With LAK ΔSCF on r2SCAN geometries, we obtain for an O atom (neighbours Ga at 1.88 Å (which has 4 O), Zn at 1.99 Å (4 O), Zn at 2.11 Å (4 O), In at 2.26 Å (5 O); 1.75 Å from the defect) at an O vacancy (charge +2; the missing O was bonded to 1 In and 2 Zn; nearest metals In at 2.2 Å, Zn at 2.4 Å, Zn at 2.5 Å, Ga at 2.7 Å and Ga at 2.8 Å) in amorphous InGaZnO4 (remark: not checked against measurements; a learned potential made the glass; without the cell's charged background, about 0.2 eV higher per unit of positive charge) an O 1s chemical shift in binding energy, referenced to the average of all O sites in the defect-free film of 0.79 eV.